First-principles data

* SnCo2CeGe (I4mm): DFT-PBE theoretical bandgap energy 0.0 eV
* MgCd3F8 (Immm), on the lattice of MgMn3F8: DFT-HSE06 theoretical bandgap energy 5.6 eV
* Ti2CaBaO6 (P4/mmm): DFT-PBE theoretical bandgap energy 1.8 eV
* Sn2Si4C5Ge (P3m1), +1.2% biaxial strain in the (10-10) plane: DFT-r2SCAN theoretical bandgap energy 0.0 eV